First-principles data

Q: What does r2SCAN meta-GGA give for orthorhombic Sc<sub>6</sub>Pt<sub>5</sub>Ga (Cmmm, orthorhombic)?
A: The formation enthalpy is -1.20 eV atom⁻¹.

Task: estimate the r2SCAN meta-GGA result for rhombohedral Sr<sub>9</sub>Ca<sub>17</sub>PbO<sub>27</sub> (R3m, rhombohedral).
Answer: formation enthalpy -3.03 eV atom⁻¹

Q: What does r2SCAN meta-GGA give for KMo2SbO8 (P-1)?
A: The formation enthalpy is -2.03 eV atom⁻¹.

Task: estimate the r2SCAN+rVV10 result for orthorhombic CrIn<sub>31</sub>P<sub>32</sub> (Cmm2, orthorhombic).
Answer: formation enthalpy -0.33 eV atom⁻¹

Q: What does r2SCAN meta-GGA give for orthorhombic MnPd<sub>5</sub> (Cmmm, orthorhombic)?
A: The formation enthalpy is -0.26 eV atom⁻¹.

Q: What does r2SCAN meta-GGA give for tetragonal Ag<sub>8</sub>Cd<sub>15</sub>Al<sub>8</sub>RhO<sub>32</sub> (I-4, tetragonal)?
A: The formation enthalpy is -1.58 eV atom⁻¹.

Task: estimate the r2SCAN meta-GGA result for monoclinic Ag<sub>3</sub>CdIn (P2<sub>1</sub>/m, monoclinic).
Answer: formation enthalpy -0.05 eV atom⁻¹

Task: estimate the r2SCAN meta-GGA result for monoclinic Cd<sub>24</sub>Zn<sub>7</sub>MnO<sub>32</sub> (Cm, monoclinic).
Answer: formation enthalpy -1.30 eV atom⁻¹

Task: estimate the r2SCAN meta-GGA result for orthorhombic Ni<sub>5</sub>ZrO<sub>4</sub>(BO<sub>3</sub>)<sub>2</sub> (Pmc2<sub>1</sub>, orthorhombic).
Answer: formation enthalpy -1.94 eV atom⁻¹

Q: What does HSE06 hybrid DFT give for triclinic Rb<sub>3</sub>NaNb<sub>4</sub>(PO<sub>4</sub>)<sub>8</sub> (P1, triclinic) (without spin polarization)?
A: The formation enthalpy is -2.50 eV atom⁻¹.

Task: estimate the HSE06 hybrid DFT result for monoclinic AgMg<sub>2</sub>InSe<sub>4</sub> (Cm, monoclinic).
Answer: formation enthalpy -0.96 eV atom⁻¹

Task: estimate the PBE0 result for trigonal Sr<sub>3</sub>Mg<sub>8</sub>Cd(PO<sub>4</sub>)<sub>8</sub> (P-3, trigonal) (without spin polarization).
Answer: formation enthalpy -2.75 eV atom⁻¹

Q: What does r2SCAN meta-GGA give for gamma-Sr<sub>2</sub>GeSe<sub>4</sub>?
A: The formation enthalpy is -1.51 eV atom⁻¹.

Task: estimate the r2SCAN+rVV10 result for tetragonal Zr<sub>2</sub>SnO<sub>2</sub> (I4/mmm, tetragonal).
Answer: formation enthalpy -2.41 eV atom⁻¹

Q: What does r2SCAN meta-GGA give for monoclinic BaGeO<sub>3</sub> (barium germanate) (P2<sub>1</sub>/c, monoclinic)?
A: The formation enthalpy is -2.48 eV atom⁻¹.

Q: What does r2SCAN+rVV10 give for K2AgAs (Cmcm)?
A: The formation enthalpy is -0.49 eV atom⁻¹.

Q: What does r2SCAN+rVV10 give for orthorhombic Bi<sub>3</sub>SnS<sub>6</sub> (Cmc2<sub>1</sub>, orthorhombic)?
A: The formation enthalpy is -0.37 eV atom⁻¹.

Task: estimate the r2SCAN meta-GGA result for monoclinic TaNbSe<sub>3</sub> (P2<sub>1</sub>/m, monoclinic).
Answer: formation enthalpy -0.94 eV atom⁻¹

Task: estimate the r2SCAN+rVV10 result for cubic K<sub>3</sub>BiTe<sub>3</sub> (P2<sub>1</sub>3, cubic).
Answer: formation enthalpy -0.95 eV atom⁻¹

Task: estimate the r2SCAN+rVV10 result for monoclinic Ca<sub>3</sub>AsP (P2<sub>1</sub>/c, monoclinic).
Answer: formation enthalpy -1.32 eV atom⁻¹

Q: What does r2SCAN+rVV10 give for monoclinic Bi<sub>2</sub>TeS<sub>5</sub> (P2<sub>1</sub>/m, monoclinic)?
A: The formation enthalpy is -0.22 eV atom⁻¹.

Q: What does r2SCAN+D4 give for monoclinic SiTeS (P2<sub>1</sub>/c, monoclinic)?
A: The formation enthalpy is -0.40 eV atom⁻¹.

Task: estimate the r2SCAN+U result for Sr16MnV7O32 (C2/m).
Answer: formation enthalpy -2.98 eV atom⁻¹

Task: estimate the r2SCAN+D4 result for trigonal Zr<sub>2</sub>PCl<sub>2</sub> (P-3m1, trigonal).
Answer: formation enthalpy -1.84 eV atom⁻¹